Computed values

Compound, Case, Method, Remark, Result
polar o-HfO2 with 6.25% of the cations replaced by La and 1.56% of the O sites left vacant as compensation, "(001) film at +3% biaxial strain, one quasi-random Hf30La2O63 cell, uniform polarization reversal with oxygen crossing the cation planes, through Pbcm", HSE06 on r²SCAN+rVV10 geometries, not checked against measurements, switching barrier 204.9 meV per formula unit
"α-Al2O3 (0001) (hydroxylated, bridging OH: 15.3 nm⁻²)", "Al atom (bonded to 4 Cl) of intact adsorbed Al2Cl6, coverage 0.73 per nm²", HSE06 ΔSCF on r²SCAN+rVV10 geometries, "not checked against measurements; partly dissociated, with a bond stretched by over 18%", core-level Al 2p3/2 binding-energy shift (relative to Al bonded to 4 Cl in gaseous Al2Cl6) -3.91 eV